Simulation summary

Task: estimate the PBEsol result for Nb<sub>5</sub>Bi (space group No. 65).
Answer: density of states within about 0.4 eV of the Fermi energy 0.826 states/eV per atom

Q: What does mBEEF give for SrCu<sub>2</sub>O<sub>3</sub> (space group No. 65) (at 15 GPa)?
A: The density of states within about 0.4 eV of the Fermi energy is 0.285 states/eV per atom.

Q: What does vdW-DF3-opt1 give for HfZrTiN<sub>3</sub> (space group No. 187)?
A: The density of states within about 0.4 eV of the Fermi energy is 0.294 states/eV per atom.

Q: What does PBEsol give for ZrV<sub>5</sub>N<sub>6</sub> (space group No. 164) (on the lattice of ZrTi5N6)?
A: The density of states within about 0.4 eV of the Fermi energy is 0.857 states/eV per atom.

Task: estimate the HSE12 result for Pt<sub>4</sub>Pd<sub>5</sub>Au<sub>3</sub> (space group No. 8).
Answer: density of states within about 0.4 eV of the Fermi energy 0.691 states/eV per atom

Q: What does HSE06 give for Mo<sub>4</sub>Ag (space group No. 2)?
A: The density of states within about 0.4 eV of the Fermi energy is 0.716 states/eV per atom.

Q: What does rSCAN give for Ti4RuPtSi4 (space group C2/m)?
A: The density of states within about 0.4 eV of the Fermi energy is 0.690 states/eV per atom.

Q: What does r²SCAN+rVV10 give for Pb2SiC3 (space group P3m1)?
A: The density of states within about 0.4 eV of the Fermi energy is 0.116 states/eV per atom.